| Compound | Space group | System | Theory | Remark | Theoretical band gap [eV] |
|---|---|---|---|---|---|
| Sc₄TiO₄Se₄ (100) surface | C2/m | 19.7 Å film | HSE12s | doubtful | 0.25 |